Calculated properties

According to r2SCAN + spin-orbit coupling + Boltzmann transport with a constant mean free path, hexagonal Bi₅MgLa₃ (P6₃/mcm, no. 193) (r2SCAN structure) (remark: not checked against measurements; without dispersion, so weakly bound layers or chains may lie too far apart) has a transverse orbital magnetoresistance Δρ/ρ (averaged over three axes, with field times mean free path at 100 T nm) of 6.3 %, a transverse orbital magnetoresistance Δρ/ρ (averaged over three axes, with field times mean free path at 1000 T nm) of 150 %, a longitudinal orbital magnetoresistance Δρ/ρ (averaged over three axes, with field times mean free path at 100 T nm) of 2.8 % and a longitudinal orbital magnetoresistance Δρ/ρ (averaged over three axes, with field times mean free path at 1000 T nm) of 30 %. At the ωB97M-V//ωB97X-D3(BJ) level, the gas-phase dissociation InEt2(hmds)⁺ → InEt(hmds) + C2H5⁺ (hmds: bis(trimethylsilyl)amido) (remark: not checked against measurements) shows a dissociation energy at 0 K of 3.09 eV. At the rev-vdW-DF2//r2SCAN+rVV10 level, H2 adsorbed on a full inhibitor layer of acetic acid (bound by AcOH + OH* → C2H3O2* + H2O; 6.7 per nm²) on amorphous HfO2 with 6.7 OH per nm² (1.19 nm² cell) (remark: r2SCAN+rVV10 missed its lab check on layers' densities and losses; one patch of a glass that a learned potential made) shows a molecular adsorption energy (negative if bound) of -0.10 eV. At the rev-vdW-DF2//r2SCAN+rVV10 level, Ti(NMe2)4 adsorbed on bare bixbyite Y2O3(111) (coverage 0.52 per nm², intact) (remark: not checked against measurements) shows an adsorption energy (negative if bound) of -2.23 eV. At the r2SCAN + Boltzmann transport with a constant relaxation time level, NiAs-type NbS (r2SCAN structure) (remark: this method missed its lab check on Hall coefficients for a constant mean free path; the lattice has imaginary phonons at 295 K in one or more functionals) shows an ordinary weak-field Hall coefficient at 295 K (negative if electron-like) (field along a) of -2.68 ×10⁻¹⁰ m³/C, an ordinary weak-field Hall coefficient at 295 K (negative if electron-like) (field along c) of -1.31 ×10⁻¹⁰ m³/C and an ordinary weak-field Hall coefficient at 295 K (negative if electron-like) (averaged over directions) of -2.23 ×10⁻¹⁰ m³/C. According to r2SCAN meta-GGA, an O atom (bonded to 3 In and 1 Zn; 3.36 Å from the defect) at an O vacancy (charge +2; the missing O was bonded to 3 In and 1 Zn; nearest metals In at 2.4 Å, Zn at 2.5 Å, In at 2.6 Å, In at 2.6 Å and In at 3.4 Å) in amorphous 2:1:1 indium-gallium-zinc oxide (remark: such values missed their lab check; a learned potential made the glass) has a quadrupole coupling C_Q of ¹⁷O of -2.96 MHz and a field-gradient asymmetry η of 0.79. At the DFT (PBEsol) level, (Mg, Zr)-codoped AlN in the rocksalt structure (16.7% and 16.7% of cation sites, respectively) (stress-free, one quasi-random Al32Mg8Zr8N48 cell) (remark: not checked against measurements) shows a lattice constant a of 4.211 Å. According to HSE06-D3(BJ)//r2SCAN+rVV10, 1-hexene adsorbed on a-SiO₂ (4.1 OH/nm²) (1.45 nm² cell) (remark: not checked against measurements; one patch of a glass that a learned potential made; the slab has a lower form) has a molecular adsorption energy (negative if bound) of -0.82 eV. According to ωB97X-D3(BJ), gaseous WHCl4 (name: tetrachlorohydridotungsten) has a zero-point energy of 0.366 eV, a lowest harmonic wavenumber of 72 cm-1 and a highest harmonic wavenumber of 2140 cm-1. According to RPBE//r2SCAN+rVV10, initially bare Si0.5Ge0.5(100), with buckled dimers (p(2×2)), after adsorbing 1.6 F per nm² (1.23 nm² cell) (remark: one random arrangement of the alloy; r2SCAN+rVV10 missed its lab check on level shifts) has a shift of the vacuum level from the unmodified surface (against the potential deep in the slab) of 0.34 eV. According to a collision-limit estimate on ωB97M(2)//PBE0-D3(BJ), the gas-phase reaction Mo(NtBu)2H2 → Mo(NtBu)2H + H (remark: not checked against measurements) has a log10 of an upper bound on the high-pressure rate constant in s⁻¹ (200 °C) of -16.6, a log10 of an upper bound on the high-pressure rate constant in s⁻¹ (300 °C) of -10.7 and a log10 of an upper bound on the high-pressure rate constant in s⁻¹ (400 °C) of -6.6. At the r2SCAN+rVV10 level, an isolated Mo atom adsorbed on W(110) covered by two pseudomorphic Ta overlayers (remark: not checked against measurements; the added element's arrangement is assumed) shows a hopping diffusion barrier in the easiest direction of 0.462 eV. According to r2SCAN meta-GGA, P at the Σ3 symmetric tilt boundary with (111) boundary plane and [11̄0] tilt axis in fcc Rh (one solute atom per 0.75 nm²) (remark: only its sign was checked against measurements; the host has moments that may be an artifact) has a Rice-Wang change in the work of separation per solute atom (negative if embrittling) (solute at its most stable site on either fracture surface) of -1.81 eV and a change in the work of separation per area (solute at its most stable site on either fracture surface) of -0.39 J/m². According to rev-vdW-DF2, the S vacancy in free-standing monolayer 2H-WS₂ under 4% biaxial tensile strain (remark: such values missed their lab check) has a transition level above valence band (0/-1) of 1.27 eV, a transition level below conduction band (0/-1) of -0.26 eV and a transition level relative to the vacuum level (0/-1) of -4.47 eV. According to RPBE//rev-vdW-DF2, the CH₂CHCH₂/Cu(111) adsorption system (remark: the same calculation in rev-vdW-DF2 missed its lab check) has a formation energy (against CH4(g) and H2(g)) of 4.04 eV. According to rev-vdW-DF2//r2SCAN+rVV10, the reaction N-H* + ZrCp(NMe2)3 → N-Zr(C5H5)(NMe2)2* + HNMe2 (first ligand exchange) on β-Si₃N₄(0001) terminated with 6.0 NH₂ and 6.0 NH groups per nm² (1.50 nm² cell) (remark: r2SCAN+rVV10 missed its lab check on barriers) has an activation barrier (from the adsorbed state) of 1.17 eV, a transition-state energy (relative to the separated reactants) of 0.38 eV and a reverse barrier (from the adsorbed products) of 0.24 eV. At the DD-r2SCAN level, the As–vacancy pair (E center) in diamond cubic Si (Fd3̄m, no. 227) (net spin 1 μB at charge 0 and 0 μB at charge -1) (remark: the spin is unsure) shows a transition level above valence band (0/-1) of 0.83 eV and a transition level below conduction band (0/-1) of 0.32 eV. According to transition-state theory on rev-vdW-DF2//r2SCAN+rVV10, the reaction Hf(MeCp)2Me(OMe) → Hf(MeCp)2(OMe)* + Me* (Hf(MeCp)2Me(OMe) = methoxo(methyl)bis(methylcyclopentadienyl)hafnium) at a full inhibitor layer of butanal (bound by butanal → C4H7O* + ½ H2; 3.8 per nm²) on bare Ru(0001) surface (1.57 nm² cell, gas at 10 Pa) (remark: not checked against measurements; a product has no bond to the surface, and might desorb; the product can fall back, so it assumes a further step that takes 1 s; with estimated vibrations) has a log10 of the net rate per site in s⁻¹, ignoring competing reactions (150 °C) of -18.2, a log10 of the net rate per site in s⁻¹, ignoring competing reactions (250 °C) of -18.1 and a log10 of the net rate per site in s⁻¹, ignoring competing reactions (350 °C) of -18.0. At the RPBE//rev-vdW-DF2 level, orthorhombic HfP₂ (Pnma, no. 62) (remark: not checked against measurements) shows a formation energy (from solid Hf and black phosphorus) of -0.91 eV/atom. At the DD-PBE0 level, interstitial hydrogen in amorphous indium zinc oxide (In:Zn = 1:5) (150-atom sample no. 1, Fermi level at the conduction band minimum, against ½H2) (remark: a learned potential made the glass; the activation energy is too high, to judge by measurements) shows a lowest formation energy plus long-range migration barrier (charge +1) of 0.45 eV. According to r2SCAN meta-GGA, interstitial Cu in α-TeO2 (P41212) has a distance from the Cu atom to its nearest neighbour, O (charge +3) of 1.83 Å, a distance from the Cu atom to its nearest neighbour, O (charge +2) of 1.88 Å, a distance from the Cu atom to its nearest neighbour, O (charge +1) of 2.03 Å and a distance from the Cu atom to its nearest neighbour, O (charge -1) of 2.03 Å. According to HSE06-D3(BJ)//r2SCAN+rVV10, the reaction AlCl* + 2 F* → Al vacancy + AlF2Cl(g) at a top Al atom (originally bonded to 3 O and 3 F) on fluorinated α-Al2O3(0001), with 15.3 F per nm² (1.37 nm² cell) (remark: not checked against measurements) has a desorption energy of the etch product of 3.81 eV. According to HSE06 hybrid DFT, a Si dangling bond (backed by two Ge and one Si) with added S near the interface of HfO2/SiO2 on Si0.75Ge0.25(001) strained to Si (0.6 Å into the Si0.75Ge0.25 from interface 4, the lower (001) face of Si0.75Ge0.25 against SiO2) (remark: one site in one model; the passivant also bonds to other atoms) has a net spin moment (charge state -1) of 0.00 μB, a length of the S atom's shortest bond, to Si (charge state -1) of 2.11 Å and an intrinsic atomic orbital (IAO) charge of the S atom (charge state -1) of -0.41 e. According to r2SCAN with HSE06 band edges, a C-for-F substitution in rhombohedral AlF₃ (remark: the host's gap may be too narrow) has a transition level above valence band (+1/0) of 4.72 eV, a transition level below conduction band (+1/0) of 5.79 eV, a transition level above valence band (0/-1) of 6.75 eV, a transition level below conduction band (0/-1) of 3.76 eV, a transition level above valence band (-1/-2) of 9.44 eV and a transition level below conduction band (-1/-2) of 1.07 eV.